Calculated properties

Compound & Space group & Method & Remark & Excess enthalpy over a mechanical mixture of C2 InGa$_{3}$Al$_{4}$As$_{8}$ and C2 InGa$_{3}$Al$_{4}$Sb$_{8}$ [meV/atom] \\
\hline
triclinic Al$_{4}$As$_{4}$Ga$_{3}$InSb$_{4}$ & P1, no. 1 & HSE & - & 35.19 \\
InGa3Al4Sb7As & P1 & B1WC & doubtful: it includes the strain energy of another functional's geometry & 9.191 \\